1. GaMnCuS3 (space group I-42d, tetragonal), temperature: 300: r2SCAN meta-GGA share of the heat-carrying phonons' scattering that is by four-phonon collisions in r2SCAN at 300 K 14.5 %, free path beyond which half of the heat is carried at 300 K by the Boltzmann equation in r2SCAN 156.5 nm